Al-doped GaSb (F-43m, 5.5×10²⁰ cm⁻³, 3.12% of Ga sites substituted), periodic array of neutral dopants, at the undoped r2SCAN+rVV10 lattice, no spin-orbit coupling / TASK on r²SCAN geometries (remark: not checked against measurements) / electron–dopant scattering potential (rms matrix element × cell volume) for states 0.89 Å⁻¹ apart and 0.14 eV from the band edge 54 eV Å³
H-covered Ge(100)-p(2×1) with all dimers doubly occupied (one H per dimer Ge), surface Ge atom (bonded to 3 Ge, and to Si of the adsorbate; level with the adsorbate-free surface's top heavy atom) beside the adsorbed product of the step Ge-H* + Si2Cl6 → Ge-Si(SiCl3)Cl2* + HCl (SiCl3 = trichlorosilyl), coverage 0.78 per nm² / r²SCAN on r²SCAN+rVV10 geometries (remark: the product may have lower forms) / initial-state Bader charge of Ge (no core hole) -0.09 e / Bader charge of Ge with the core hole (hole charge included) -0.56 e
amorphous InGaZnO4 surface model (OH coverage = 6.9 nm⁻²), band of the O-H stretch of OH bonded to Al and In (one mode per cell) at the reacting site before the step O-H* + O-AlMe2* → (O)2AlMe* + CH4 (earlier: AlMe3 monomer binds at O-H and loses Me as CH4), 1.2 nm² cell / rev-vdW-DF2 (remark: one small patch, and a learned potential made the glass) / average interatomic distance in the bonds that stretch 0.971 Å
free-standing (001) slab of polar orthorhombic (Pca21) ZrO2 with 6 cation layers, polar axis c, 1×2 cell, with 2 × (OH⁻ added on the positive face and H⁺ added on the negative face), doped with 2 Ga for Zr and 1 O vacancy per 53 Å² cell, dopants in the outermost cation layer at the polarization's negative face / r²SCAN+rVV10 (remark: this method missed its lab check; the doped film is only metastable with the dopants in the middle; includes a rearrangement of a face with the dopants in the middle) / ΔE_seg(Ga) relative to the middle of the film, < 0 if favorable -0.812 eV per Ga
reaction SiF* → F* + Si* on Si-terminated NbSi2(10-12) precovered with 13.7 Si per nm², 1.53 nm² cell / rev-vdW-DF2 (remark: not checked against measurements; the surface itself rearranges; the layer has a lower arrangement that the search missed) / reaction energy for separately adsorbed reactants and products -0.36 eV
α-cristobalite SiO2(101) with 4.9 single silanols per nm², Mo atom (in C10H26MoN3O; bonded to 3 N and O, and to O of the surface) of the adsorbed product of the step O-Mo(NtBu)2(NMe2)* + H2O → O-Mo(NtBu)(NHtBu)(NMe2)(OH)* (earlier: Mo(NtBu)2(NMe2)2 binds at O-H and loses NMe2 as HNMe2), coverage 0.61 per nm² / HSE06 ΔSCF on r²SCAN+rVV10 geometries (remark: not checked against measurements; the product may have lower forms; less sure for a transition metal in a compound) / core-level Mo 3d5/2 binding-energy shift (relative to Mo bonded to 4 N in gaseous Mo(NtBu)2(NMe2)2) 1.79 eV
N vacancy near the interface of SiO2 on Si3N4 (model 2), 0.4 Å into the amorphous SiO2 from interface 2, at a site bonded to 3 Si / TASK (remark: one site in one model; includes a wider rearrangement of the stack; the defect moves or rebonds away from this site; the same calculation in HSE06 missed its lab check) / +1/-1 trap level above the valence band edge of amorphous Si3N4 1.93 eV
reaction MoCp(CO)2(NO)* → Mo(CO)2(NO)* + (Cp)* on Mo(321) precovered with 10.8 H per nm², 1.67 nm² cell / optB88-vdW//rev-vdW-DF2 (remark: the same calculation in rev-vdW-DF2 missed its lab check on clean surfaces' barriers; an adsorbed state may be short-lived; the barrier may be far too high, as the path may not begin at the reactant's lowest pose; only an estimate, as no saddle converged) / activation barrier relative to the adsorbed reactant 2.78 eV
amorphous Ga-Zn-O with Ga:Zn = 1:1, O atom (bonded to 1 Ga and 2 Zn; 2.97 Å from the defect) at interstitial H (charge +1; as a hydroxyl; nearest metals Zn at 2.4 Å, Zn at 2.5 Å, Zn at 2.5 Å, Ga at 3.0 Å and Zn at 3.0 Å) / LAK on r²SCAN geometries (remark: such values missed their lab check; a learned potential made the glass) / NQCC C_Q for ¹⁷O 4.30 MHz
bare 4H-SiC(11-20), C atom (bonded to 3 H and N; one of 8 alike) of intact adsorbed Hf(NMe2)4, coverage 0.93 per nm² / r²SCAN on r²SCAN+rVV10 geometries (remark: partly dissociated, with a bond stretched by over 18%) / initial-state Bader charge of C (no core hole) 0.32 e / Bader charge of C with the core hole (hole charge included) -0.81 e / extra electrons in the adsorbate's Bader volumes with the core hole relative to the ground state (overestimate of charge transfer) 0.22 / CLS_max − CLS_min for C 1s over like atoms (initial state) 0.79 eV
amorphous oxide with a metal composition of In:Ga:Zn = 1:4:1, O atom (neighbours Ga at 1.82 Å (which has 4 O), Ga at 1.98 Å (5 O), In at 2.22 Å (5 O)), defect-free, quenched sample 7, 1 eV broadening, energy scale calibrated to ZnO's measured peak / r²SCAN with a full core hole (remark: not checked against measurements; a learned potential made the glass) / O K-edge absorption cross section at the 1st of 3 peaks 1.00 Mb / cross section at the 2nd of 3 maxima in the O K-edge NEXAFS 0.74 Mb / absolute height of the 3rd of 3 oxygen K-edge absorption peaks 0.49 Mb
monoclinic HfO2 (P21/c), Ti_Hf–F_O pair, charge +1, on the O site with 3 Hf at 2.04 to 2.14 Å / r2SCAN meta-GGA (remark: such values missed their lab check) / initial-state chemical shift of the oxygen 1s binding energy for one atom 3.1 Å from the centre of the defect, referenced to the perfect lattice 0.22 eV / initial-state chemical shift of the oxygen 1s binding energy for one atom 3.2 Å from the centre of the defect, referenced to the perfect lattice 0.21 eV / initial-state contribution to the O 1s XPS binding-energy shift from the pristine crystal, averaged over 2 atoms 3.3 Å from the defect centre 0.24 eV / initial-state chemical shift of the oxygen 1s binding energy for one atom 3.5 Å from the centre of the defect, referenced to the perfect lattice 0.39 eV / initial-state chemical shift of the oxygen 1s binding energy for one atom 5.2 Å from the centre of the defect, referenced to the perfect lattice 0.37 eV